Computed values

## one Ga atom on free-standing monolayer 1H-WS2 with O in place of one S of the upper face, where it lands from above
r2SCAN+rVV10 results
remark: the spin state depends on the k-mesh
atomic moment of gallium by Hirshfeld analysis: 0.00 μ_B
total spin magnetic moment: 1 μ_B

## m-hafnium oxide, (H_i–Y_Hf) defect complex, M_tot = 1 μ_B at q = -1, M_tot = 0 μ_B at q = -2, metastable state at q = -2
hybrid DFT (HSE06) results
remark: one charge is never the lowest (negative U); the pair isn't bound at some charges; one charge would lose its carrier to a band; such energies were too low in their lab check
E_abs for electron photoemission to the conduction band from q = -2 (vertical): 0.75 eV